Compound; Symmetry; System; Functional; d_min(Mo–Mo) [Å]; Smallest separation between any molybdenum atom and its nearest ruthenium neighbour [Å]; d_min(Ru–Ru) [Å]
Ru; P63/mmc, No. 194; Mo randomly substituted for Ru, 6.2 for every 100 atomic sites of the perfect crystal; DFT (PBEsol); 2.67; 2.60; 2.60